Simulation summary

| Crystal | System | Method | Remark | (+4/0) charge transition level above the VBM of amorphous In2O3 [eV] | (+2/+1) charge transition level above the VBM of amorphous In2O3 [eV] |
|---|---|---|---|---|---|
| an O vacancy with added S near the interface of amorphous HfO2 on amorphous In2O3 | 2.4 Å into the amorphous In2O3 from interface 1 | DFT-r2SCAN | one site in one model; one charge is only metastable; the glass itself may hold the carrier; includes a wider rearrangement of the stack; its depth differs with its charge; the same calculation in HSE06 missed its lab check | 1.30 | 1.78 |